Calculations on triclinic Cu₂C₃S₃ in P1̄, no. 2 with DFT-r2SCAN yield a density of 3.65 g/cm³, an energy above competing phases of 177 meV/atom, a cohesive energy of 4.91 eV/atom and a states at Fermi level of 0.14 per eV per atom.
With DFT-r2SCAN, we obtain for VCoNi2 in Cmcm a density of 8.66 g/cm³, an energy above competing phases of 16 meV/atom, a cohesive energy of 4.83 eV/atom and a states at Fermi level of 0.60 per eV per atom.